Calculated properties

compound	space group	system	method	remark	result
amorphous In-Ga-Zn oxide (In:Ga:Zn = 5:1:6)	-	O atom (bonded to 1 Ga and 2 Zn; 2.93 Å from the defect) at interstitial H (charge -1; as a hydroxyl; nearest metals In at 2.7 Å, Zn at 2.7 Å, Ga at 2.8 Å, Zn at 2.8 Å and Zn at 3.3 Å)	DFT (r2SCAN)	not checked against measurements; a learned potential made the glass; it may ionize in a larger cell; metals trap two of the electrons, and in HSE06 such forms are almost never as stable as charge +1; without the cell's charged background, about 0.2 eV higher per unit of positive charge; with the core hole its sign may differ	O 1s BE shift (initial state only) vs. mean O BE of the defect-free film -0.36 eV; initial-state chemical shift of the O 1s XPS binding energy from the same atom's defect-free value -0.18 eV
O-doped SiGe (F-43m, 6.25% of Ge sites substituted, 1.5×10²¹ cm⁻³)	-	ordered alloy, periodic array of neutral dopants, at the undoped r2SCAN lattice, site symmetry mm2, no spin-orbit coupling	TASK on r²SCAN geometries	not checked against measurements; the host is distorted throughout the cell; its carriers are neither clearly free nor bound	CBM energy of the doped crystal relative to the pristine CBM, after alignment at the host cores -0.076 eV; retained spectral weight at the conduction band minimum (CBM) 82 %; O character of the CBM 3.2 %
β-Ga2O3	No. 12	C in an interstitial position, charge +1, spin 1/2, about C1 symmetry, nucleus: Ga with 6 O at 1.92 to 2.14 Å, 4.58 Å from the atom with the most spin	PBEsol on HSE06 geometries	this charge is never the stable one; the isotropic part lacks core polarization	isotropic hyperfine parameter a(⁶⁹Ga) 97.1 MHz; b(⁶⁹Ga) (axial hf term, A∥ = a + 2b) 1.91 MHz
borosilicate glass with four B to 15 Si (modelled as Si30B8O72)	-	reaction Si-O + NH3 → Si-NH2 + H-O of one molecule with one Si-O bond, at one 1.62 Å bond picked for a low transition state, with the attacked Si bonded to 4 O, and the leaving O to 1 B and 1 Si at an angle of 126° to the bond	r²SCAN on r²SCAN+rVV10 geometries	the same calculation in r2SCAN+rVV10 missed its lab check on reaction energies; the glass is a bond-switching model; other bonds change too	energy of reaction from the separated gas molecule and glass, negative when energetically favored 0.51 eV
alpha-quartz SiO2	No. 154	Cd replacing Si, charge +2, spin 2, about C2 symmetry, nucleus: Cd with 4 O at 2.12 to 2.13 Å, part of the defect, 2.12 Å from the atom with the most spin	hybrid DFT (HSE06)	a lower, rearranged state exists; the ground state is unsure	atomic spin population (Voronoi partitioning) 0.013 electrons; N_s↑ − N_s↓ in the atom's PAW sphere -0.020 electrons; spin-up minus spin-down p occupation in the atom's PAW sphere -0.022 electrons; d-orbital spin population in the atom's PAW sphere 0.040 electrons; f-electron spin density integrated over the atomic PAW sphere 0.004 electrons
amorphous Ga-Zn oxide (Ga:Zn = 5:1)	-	O atom (neighbours Ga at 1.81 Å (which has 4 O), Ga at 1.93 Å (5 O), Zn at 1.97 Å (4 O); 2.85 Å from the defect) at an O vacancy (charge +2; the missing O was bonded to 2 Ga and 1 Zn; nearest metals Ga at 1.6 Å, Ga at 2.4 Å, Zn at 2.8 Å, Ga at 3.4 Å and Ga at 3.6 Å)	LAK with a full core hole on r²SCAN geometries	such values missed their lab check; a learned potential made the glass	O K-edge XANES onset shift (same atom, with defect minus without) 0.25 eV; O K-edge XAS spectral centroid relative to that of the same atom in the absence of the defect -0.10 eV
gaseous (SiCl3)2O	-	name: hexachlorodisiloxane	binary-encounter-Bethe (BEB) theory on G0W0 levels//ωB97X-D3(BJ)	not checked against measurements	electron-impact total ionization cross section (TICS) at 15 eV 2.35 Å²; electron-impact total ionization cross section (TICS) at 20 eV 8.47 Å²; electron-impact total ionization cross section (TICS) at 30 eV 17.1 Å²; electron-impact total ionization cross section (TICS) at 50 eV 24.1 Å²; electron-impact total ionization cross section (TICS) at 70 eV 25.5 Å²; electron-impact total ionization cross section (TICS) at 100 eV 24.6 Å²
diamond cubic Si	Fd-3m	Au on Si's site next to interstitial Cr, net spin 2 μB at charge +1 and 3 μB at charge 0	DD-r²SCAN	may be a broken-symmetry spin state	donor level (+/0) above E_v 0.26 eV; donor level (+/0) below E_c 0.89 eV
N2 adsorbed on Rh(111) precovered with 1.9 (MeCp) per nm²	-	1.57 nm² cell	r²SCAN+rVV10//rev-vdW-DF2	the same calculation in rev-vdW-DF2 missed its lab check on clean surfaces; the slab's lower magnetic state isn't used; the clean surface's cell may differ in width	shift in adsorption energy vs. the clean surface (positive if weaker) 0.01 eV
individual Ta adatom on Ti(0001) at +3% (tensile) in-plane biaxial strain	-	-	DFT-PBEsol	functionals disagree on its spin	ΔE for adatom–surface atom exchange -1.047 eV
bare rutile SnO2(110)	-	ordered monolayer of the thiol C6H6S (R-SH → RS* + H*, R = phenyl, H* on a surface anion), 2.33 molecules per nm², 1 per cell	optB88-vdW on rev-vdW-DF2 geometries	not checked against measurements; sensitive to the slab's thickness	SAM formation energy per molecule vs the unfunctionalized surface and gas-phase precursor (negative if exothermic) -2.47 eV
first intermediate (INT1) of the Si(CH3)(NH2)2-NHSiH3 + H2F3⁻ reaction in water (Si–N bond cleavage, cluster model of SiCN)	-	3 further explicit waters, etchant at 1 mol/L, associative path; at this point: adduct	ωB97M-V/SMD//B3LYP-D4	-	Wiberg bond order (WBO) of the silicon–nitrogen bond to the leaving group 0.74; intrinsic atomic orbital (IAO) charge on the Si center 1.70 e; net atomic charge of the leaving N from IAO population analysis -1.16 e; Wiberg bond order (WBO) of the new silicon–fluorine bond 0.46
aqueous-phase reaction of OH⁻ and N(CH3)4⁺ with the silicon cluster model SiH2(OH)-SiH3 that breaks the Si–Si bond	-	3 further explicit waters, etchant at 1 mol/L, its parts already together, associative path	PBE0-D3(BJ)/SMD//B3LYP-D4	this method missed its lab check; the change with temperature is unreliable	log10 of the per-bond transition state theory rate in s⁻¹ at 80 °C with 1 M preformed etchant complex 4.0
amorphous phase of In-Ga-Zn-O with 2:3:1 cation stoichiometry	-	O atom (bonded to 2 In and 2 Ga; 2.64 Å from the defect) at an O vacancy holding two H (charge +2; as one H on metal and a hydroxyl; the missing O was bonded to 2 In and 2 Ga; nearest metals Ga at 1.9 Å, Ga at 2.4 Å, In at 2.5 Å, In at 3.0 Å and In at 3.4 Å)	DFT (r2SCAN)	not checked against measurements; a learned potential made the glass; without the cell's charged background, about 0.2 eV higher per unit of positive charge; with the core hole its sign may differ	O 1s BE shift (initial state only) vs. mean O BE of the defect-free film 0.25 eV; initial-state chemical shift of the O 1s XPS binding energy from the same atom's defect-free value -0.06 eV
ScCp adsorbed on Al/Sc-terminated Al3Sc(111) precovered with 6.9 Sc per nm²	-	1.16 nm² cell	RPBE//rev-vdW-DF2	the same calculation in rev-vdW-DF2 missed its lab check on clean surfaces	formation energy, ΔE_form, using solid Sc, CH4 gas and H2 gas as references 4.24 eV; shift in adsorption energy vs. the clean surface (positive if weaker) -0.44 eV
fluorinated monoclinic HfO2(001), with 7.6 bridging F per nm²	-	intact adsorbed BF3, coverage 0.95 per nm²	r²SCAN on r²SCAN+rVV10 geometries	one of several forms of this termination; the surface is metastable, as it has a lower form	adsorption-induced vacuum level shift ΔE_vac (relative to the surface without adsorbate) 0.46 eV
wurtzite ZnO containing 8.33 at.% beryllium relative to total cations	-	(0001) film at 0% biaxial strain, one quasi-random Zn44Be4O48 cell, lowest unconstrained path found for polarization reversal in 48 formula units	r²SCAN+rVV10	-	V‡ per cation site 22.80 Å³; transition-state c/a ratio 1.640; computed energy gap (at the transition state) 1.4 eV
SiO2 on Si3N4	-	added Se atom (bonded to 1 N at 1.93 Å and 2 Si at 2.34 to 2.72 Å; 5.3 Å into the amorphous Si3N4 from the interface) at an N dangling bond (backed by two Si) with Se in place of the N (charge +2; 5.3 Å into the amorphous Si3N4 from the interface) in a stack	HSE06 ΔSCF	atoms' shifts narrowly missed their lab check; one small model of the interface	offset of the Se 3d binding energy, referenced to the amorphous Si3N4 VBM, from the vacuum-referenced value for H2Se vapor -6.76 eV
(0001) face of β-Si3N4 bearing 6.0 NH2 and 6.0 NH per 100 Å²	-	reaction N-H* + Al(OiPr)3 → N-Al(OiPr)2* + iPrOH (first ligand exchange), 1.50 nm² cell	r²SCAN+rVV10	charges from the smooth valence density	effective Bader charge at the TS geometry of the N atom taking part in the reaction -1.90 e; effective Bader charge at the TS geometry of the H atom taking part in the reaction 0.57 e; effective Bader charge at the TS geometry of the Al atom taking part in the reaction 2.46 e; effective Bader charge at the TS geometry of the O atom taking part in the reaction -1.31 e
bare Al(111)	-	O atom (in CO; bonded to C; O-C 1.21 Å) of the adsorbed product of the step Co(C5H5)(CO)* → Co(C5H5)* + CO* (earlier: CoCp(CO)2 dissociates at its bond to CO), coverage 0.91 per nm²	PBEsol ΔSCF on r²SCAN+rVV10 geometries	its lab check passed, but had no case like this; the product may have lower forms	O 1s BE (vs. E_F, one-point calibration to experiment) 530.35 eV
bond scission SiH2I2* → SiHI2* + H* on Ni/Si-terminated NiSi(111) bearing 1.9 coadsorbed dimethylaminopropoxide (dmap) per nm²	-	1.54 nm² cell, dmap: 1-dimethylamino-2-propoxide	harmonic transition-state theory on r²SCAN+rVV10//rev-vdW-DF2	the same calculation in rev-vdW-DF2 missed its lab check on clean surfaces' barriers; the layer has a lower arrangement that the search missed	log10(k_1/s⁻¹), forward step, T = 200 °C 12.6; log10(k_1/s⁻¹), forward step, T = 300 °C 12.7; log10(k_1/s⁻¹), forward step, T = 400 °C 12.8; log10 γ (reaction probability per gas-phase collision with the surface, no blocking by the layer, 300 °C) 0.0
gas-phase oxidative addition Rh(EtCp)(CO) + HF → RhH(EtCp)F(CO)	-	-	ωB97M-V//ωB97X-D3(BJ)	this method missed its lab check on activation energies	ΔH‡(298 K) relative to separated reactants on the singlet surface 10.0 kJ mol⁻¹
amorphous phase of In-Ga-Zn-O with 4:1:1 cation stoichiometry	-	In atom (bonded to 5 O; 3.24 Å from the defect) at an O vacancy holding two H (charge 0; as two H on metals; the missing O was bonded to 3 In; nearest metals In at 2.1 Å, In at 2.2 Å, In at 2.2 Å, In at 3.0 Å and In at 3.4 Å)	DFT (r2SCAN)	not checked against measurements; a learned potential made the glass; with the core hole its sign may differ	In 1s BE shift (initial state only) vs. mean In BE of the defect-free film 0.28 eV; initial-state chemical shift of the In 1s XPS binding energy from the same atom's defect-free value -0.05 eV
Pd substituting for one Si atom at a depth of 3.0 Å in Co/Si-terminated CoSi(100)	-	-	RPBE on rescaled rev-vdW-DF2 geometries	the same calculation in rev-vdW-DF2 missed its lab check on pure metals; the clean slab may be magnetic	energy to replace one silicon atom with palladium using the elemental solids as reservoirs 2.05 eV
COOH on the (110) surface of molybdenum precovered with 1.7 (CH3)3CN species per nm²	-	1.75 nm² cell	rev-vdW-DF2	-	smallest bond length between O of the adsorbate and Mo of the surface 2.16 Å; smallest bond length between C of the adsorbate and Mo of the surface 2.12 Å; longest O–C bond in the adsorbed species 1.37 Å; adsorbate O–H bond length 0.98 Å
surface decomposition of CH3Cl* to CH3* + Cl* on the Al termination of NiAl(100)	-	-	optB88-vdW//rev-vdW-DF2	the same calculation in rev-vdW-DF2 missed its lab check	activation barrier relative to the adsorbed reactant 0.18 eV; apparent activation barrier, referenced to the gas-phase reactant -0.33 eV
amorphous Al2O3 with a surface OH density of 7.2 nm⁻²	-	band of the O-H stretch of hydrogen-bonded OH bonded to two Al (the higher in wavenumber of 2 such; one mode per cell) at the reacting site before the step O-H* + HfCl4 → O-HfCl3* + HCl, 1.1 nm² cell	DFT-PBEsol	not checked against measurements; one small patch, and a learned potential made the glass; other bonds also changed, which the equation doesn't show; rough, from few k-points	IR band intensity per simulation cell (sum over both field directions parallel to the surface) 120 km/mol
the aqueous cleavage of the Ti-O bond of Ti(OH)3-OTi(OH)3 (a cluster model of TiO2) by HF2⁻	-	4 further explicit waters, etchant at 1 mol/L, a path on which the metal first binds the new group	ωB97M-V/C-PCM//B3LYP-D4	this method missed its lab check; the metal has fewer neighbors than in many solids, so may react far more easily than its film; the metal may hold too few waters; ωB97M-V's barriers on metals are below measured ones; forms with a further bridge, which can be much lower, were left out	ΔG‡ at 25 °C (maximum rise in G from the reactants or any prior minimum) 41.4 kJ mol⁻¹; decadic logarithm of the Eyring–Polanyi rate per bond in s⁻¹ at 25 °C with etchant at 1 mol dm⁻³ 5.5
AlAs (F-43m) with Te on 1.56% of the As sites (3.4×10²⁰ cm⁻³)	-	periodic array of neutral dopants, at the undoped r2SCAN lattice, no spin-orbit coupling	DFT (r2SCAN)	not checked against measurements	impurity scattering potential for electrons (rms matrix element times cell volume) at q = 1.11 Å⁻¹ and 0.00 eV from the conduction band edge 86 eV Å³
elementary step HfBr4(ads) + SiH3(ads) → HfBr3(ads) + SiH3Br(ads) on Si-terminated HfSi(210) (b < c < a axis setting)	-	-	RPBE//rev-vdW-DF2	close to its periodic image, so may depend on the cell's size; a lower minimum lies just before the saddle	reaction barrier referenced to the separately adsorbed reactants 1.27 eV
the gas-phase ion-pair formation e⁻ + MoCl5(NiPr2) → MoCl4(NiPr2)⁺ + Cl⁻ + e⁻	-	-	r²SCAN-D4//ωB97X-D3(BJ)	not checked against measurements	minimum energy thermochemically required for the reaction at 0 K 5.45 eV
polar orthorhombic Hf0.5Zr0.5O2(111) thin film (space group Pca2_1) with platinum (111) top and bottom electrodes shorted together	-	6 cation planes thick, ordered alloy, fcc Pt strained to fit the film, abrupt single-domain model, polarization counted from cubic fluorite, with Ta in place of all the outermost cations and 1/2 O added for each outermost cation at its top interface, polarized toward the top interface, at the interface that the polarization points away from	r²SCAN+rVV10	not checked against measurements; an electrode reconstructed	density of atomic contacts across the interface between film-side Zr and electrode-side Pt 8.8 per nm²; d_min(Zr_film–Pt_electrode) 3.08 Å; average Zr(film)–Pt(electrode) bond length 3.33 Å